DFT results

## orthorhombic V₂WHfO₈ (Pmmm)
GGA-PBEsol results
density of states within about 0.4 eV of the Fermi level: 0.496 states/eV per atom
spin polarisation near the Fermi level: 76.25 %
largest spin moment on one atom: 1.667 μB

## TaNb2N3 (P-6m2), neutral N vacancy (next to 6 Nb), under +1.5% of biaxial strain in the (0001) plane, 24-atom cell, from the pure elements
r²SCAN results
remark: doubtful: it includes the strain energy of another functional's geometry
formation energy: 5.06 eV

## tetragonal Bi₂O₂Se (bismuth oxyselenide) (I4/mmm), (100) slab, 5.8 Å film
SevenNet-l3i5+D3(BJ) (machine-learned potential) results
surface energy: 1.02 J/m²

## rhombohedral Al₃Ag (R-3m), (010) slab, 7.2 Å film
r²SCAN results
work function: 4.16 eV

## orthorhombic Mo₂SiGe₃ (Pmc2₁)
vdW-DF results
density of states within about 0.4 eV of the Fermi level: 0.129 states/eV per atom

## trigonal In₂AuNi₂ (P3m1), (11-20) slab, 4.3 Å film
MACE-MPA-0 (machine-learned potential) results
surface energy: 0.84 J/m²

## Ru2PSb (Pmn21), neutral Sb-on-Ru antisite (11-fold site), 32-atom cell
GGA-PBE results
density of states within about 0.4 eV of the Fermi level: 0.522 states/eV per atom

## tetragonal Cr₂WTiC₂ (P4mm), (110) slab, 8.5 Å film
GGA-PBEsol results
remark: doubtful
density of states within about 0.2 eV of the Fermi level: 0.706 states/eV per atom

## HfTi2VO8 (Pm), neutral Hf-on-Ti antisite (site 2 of 2), 24-atom cell
r2SCAN+D3(BJ) results
computed widest gap near the Fermi level: 0.792 eV
computed gap between filled and empty levels: 0.621 eV

## hexagonal Al₂SeS (P-6m2), neutral Al antisite on the Se site, 32-atom cell, from the pure elements
r2SCAN+D3(BJ) results
remark: doubtful: it includes the strain energy of another functional's geometry
formation energy: 4.71 eV

## 1T-vanadium ditelluride, atomically thin sheet, 1 layer
DFT-LDA results
magnetic moment: 0.22 μB per atom

## orthorhombic Pt₄Ti₄Ge₃Si (Amm2), neutral Ti-site vacancy (site 1 of 3), 24-atom cell
GGA-PBEsol results
mean outward shift of the defect site's first shell of neighbours: -0.017 Å
largest shift of a host atom: 0.050 Å